{"compound": "SrRhPF", "space_group": "P4/nmm", "system": "Sb substituting for P, 1 in 8", "method": "PBEsol+DMFT", "highest long-lived on-site d-electron moment in the paramagnetic (PM) phase [Bohr magnetons]": 0.119, "maximum instantaneous local moment of a d shell [Bohr magnetons]": 1.150}
{"compound": "yttrium indium tin selenide (YIn2SnSe4)", "space_group": "P2/m", "system": "neutral selenium-on-tin antisite, 32-atom supercell, referenced to the pure elements", "method": "optPBE-vdW", "remark": "doubtful: it includes the strain energy of another functional's geometry", "defect formation energy [eV]": 1.32}
{"compound": "ordered PbCdS1.5Te0.5", "space_group": "Cm", "method": "PET-MAD-S 1.6 (machine-learned potential)", "G_VRH [GPa]": 15.46, "aggregate Young's modulus Y (VRH) [GPa]": 42.12, "ν_H": 0.363, "isotropic aggregate V_P [km s⁻¹]": 3.204, "aggregate shear-wave velocity V_S [km s⁻¹]": 1.487, "Debye temperature from elastic wave velocities [K]": 169.1}
{"compound": "intermetallic CrAl", "space_group": "P4/nmm", "system": "neutral aluminum vacancy, 32-atom supercell", "method": "PBEsol", "density of states within about 0.4 eV of the Fermi energy [states/eV per atom]": 0.702}